When the intermetallic TiV$_4$Cr(010) surface [C2/m, monoclinic] (10.4-Å-thick slab) is calculated with HSE06 hybrid DFT, the work function is 4.7 eV.
When the intermetallic MgHf$_2$Ni$_4$Al(11$\bar{2}$0) surface [P$\bar{3}$m1, trigonal] (10.3-Å-thick slab) is calculated with r2SCAN meta-GGA, the work function is 4.2 eV.
When the Ge1 Pd5 Pt1 Si2(010) surface [Amm2, orthorhombic] (16.7-Å-thick slab) is calculated with r2SCAN+SOC, the work function is 4.7 eV.
When the (11-20) surface of AuInSb [P3m1] (8.1 Å film) is calculated with r2SCAN meta-GGA (remark: doubtful), the work function is 4.5 eV.
When the intermetallic CrRh$_2$Co(100) surface [I4/mmm, tetragonal] (5.6-Å-thick slab) is calculated with GGA-PBEsol (remark: doubtful), the work function is 4.8 eV.
When the intermetallic PtAgBi$_2$(10$\bar{1}$0) surface [P$\bar{3}$m1, trigonal] (3.8-Å-thick slab) is calculated with HSE06 hybrid DFT (remark: doubtful), the work function is 4.5 eV.
We ran HSE06 hybrid DFT on the C1 Hf3 N2 Nb1(010) surface [Imm2, orthorhombic] (4.5-Å-thick slab) and found that its work function is 2.9 eV.
We ran r2SCAN+SOC on a (10$\bar{1}$1) slab of zirconium carbide Zr$_5$C$_4$ [R$\bar{3}$m, rhombohedral] (11.5-Å-thick slab) and found that its work function is 3.3 eV.
We ran r2SCAN meta-GGA on the intermetallic Ba$_4$SrAu(010) surface [P2$_1$/m, monoclinic] (8.4-Å-thick slab) and found that its work function is 2.3 eV.
When the intermetallic KAu$_3$Sn$_3$(100) surface [Pmmn, orthorhombic] (7.0-Å-thick slab) is calculated with HSE06 hybrid DFT, the work function is 3.6 eV.
When the (010) surface of Y3FeAg [P21/m] (5.7 Å film) is calculated with HSE06 hybrid DFT, the work function is 2.8 eV.
When the intermetallic LaRuSn(001) surface [C2/m, monoclinic] (19.9-Å-thick slab) is calculated with BLYP, the work function is 2.0 eV.
When a (100) thin film of intermetallic Zr$_4$PtCu (~10 Å thick, outermost Zr replaced by Nb) is calculated with r2SCAN meta-GGA, the work function is 3.9 eV.
We ran SG4 on the intermetallic TiRu$_3$RhAl$_3$(110) surface [P4mm, tetragonal] (10.6-Å-thick slab) and found that its work function is 4.6 eV.
We ran GGA-PBEsol on the intermetallic Nb$_3$WMo$_2$(010) surface [Cm, monoclinic] (9.6-Å-thick slab) and found that its work function is 4.0 eV.
We ran HISS on the intermetallic ScZnIn(11$\bar{2}$0) surface [P6$_3$mc, hexagonal] (8.9-Å-thick slab) and found that its work function is 4.5 eV.